Simulation summary

MgHfTiO5 (magnesium hafnium titanium oxide) in Cmc21, under biaxial strain of +2.4% in the (001) plane, other dimensions fixed by DFT (PBEsol) => hole mass (harmonic mean over directions) 1.024 m_e, energy relative to the unstrained cell 16.75 meV/atom, mean in-plane stress, positive in tension 8.989 GPa
cadmium metagermanate (CdGeO3) in R-3c by r2SCAN meta-GGA => formation energy -1.59 eV per atom
KCdCl2Br in P4/mmm by r2SCAN meta-GGA => formation energy -1.61 eV per atom
YCuS2 in C2/m, on the lattice of YCuSe2 by DFT (PBEsol) (remark: doubtful) => mean electron effective mass 1.19 electron masses
TiCo2NiSi5 (titanium cobalt nickel silicide) in P3m1, [11-20] axis strained by +1.6%, remaining dimensions unchanged by r2SCAN meta-GGA => density of states within about 0.2 eV of the Fermi level 0.373 states/eV per atom, energy relative to the unstrained cell 2.907 meV/atom, uniaxial stress, positive in tension 4.559 GPa
Cd2ZnS2Se in P3m1, external pressure of 3 GPa by PET-MAD-S 1.6 (machine-learned potential) => lowest optical phonon at the zone centre (negative if imaginary) 28.07 cm⁻¹
TiV3C3 (titanium vanadium carbide) in R3m, ε_biax = -1.5% in the (0001) plane by DFT (PBEsol) => volume 9.8 Å³ per atom
Mg2NbO3 (magnesium niobium oxide) in P-3m1 by r2SCAN meta-GGA => density of states within about 0.2 eV of the Fermi level 0.159 states/eV per atom
MgBeSi2P4 in I-4 by DFT (PBEsol) => bulk modulus 86 GPa
C6FI2N3O6 in C2 by rVV10 (remark: doubtful: two programs disagree under rVV10) => mean electron effective mass 3.41 electron masses
CaIrO3 in P6322, +1.5% biaxial strain in the (0001) plane by DFT-LDA (remark: doubtful) => energy relative to the unstrained cell 3.394 meV/atom
ScRh5Sb (scandium rhodium antimonide) in P4/mmm by HSE06 hybrid DFT => calculated band gap 0.00 eV
Ca2VO4 (calcium vanadium oxide) in I4/mmm by HSE06 hybrid DFT => largest spin moment on one atom 1.012 μB
BaPtP6 (barium platinum phosphide) in C2/m by vdW-DF => formation energy -0.53 eV per atom
Mg3Y3Au2Cu in P-62m by r2SCAN meta-GGA => calculated band gap 0.00 eV
VCrP8 in C2 by PBEsol+DMFT => largest lasting moment of a d shell in the paramagnet 0.407 μB, largest instantaneous moment of a d shell 1.914 μB, mass enhancement of the quasiparticles 1.435
Ta3W3Ti2 intermetallic in Immm by DFT (PBEsol) => elastic Debye temperature 283.8 K
Hf2Ge2TiO10 in R3m by r2SCAN meta-GGA (remark: doubtful) => mean electron effective mass 3.86 electron masses
CSi5 in R32, ε_biax = -0.5% in the (0001) plane by GFN1-xTB (tight binding) => energy relative to the unstrained cell 0.596 meV/atom, mean in-plane stress, positive in tension -1.107 GPa
HgSiS in P3m1 by r2SCAN+rVV10 => volume 23.2 Å³ per atom
Mo4Mn5CrCo2 intermetallic in C2/m by DFT-LDA => density of states within about 0.4 eV of the Fermi level 1.180 states/eV per atom
A15 Mo3Al, ε_biax = +2.25% in the (111) plane by r2SCAN meta-GGA => volume 15.6 Å³ per atom
B2 cesium bromide, under biaxial strain of -2.4% in the (110) plane, other dimensions fixed by DFT-LDA => calculated band gap 4.38 eV [measured: unstrained CsBr (CsCl type, Pm-3m): band gap = 7.3 eV (mostly low-temperature values)]
InLuGe2O7 in C2/m, on the lattice of InScGe2O7 by DFT (PBEsol) (remark: doubtful: a control may not isolate what it is meant to, or may not be quite as described) => calculated band gap 2.89 eV